First-principles data

Cs1 F3 Zn1 in #194, (112̄2) face by DFT (r2SCAN) => specific surface energy 0.47 J m-2
As2 Be1 Ge1 in #122, (114) face by DFT (r2SCAN) (remark: may be polar) => specific surface energy 1.03 J m-2
C1 Ca1 Ni1 in #131, (102) face by DFT (r2SCAN) => specific surface energy 1.28 J m-2
epsilon-Cu₁₅Si₄, (211) face by DFT (r2SCAN) => specific surface energy 1.59 J m-2